crystal; symmetry; system; functional; density of states within about 0.4 eV of the Fermi level [states/eV per atom]
Ta3W12Mo; C2/m, No. 12; W-site Bi (site 5 of 6), 1 of 36 replaced; r2SCAN+D3(BJ)+SOC; 0.363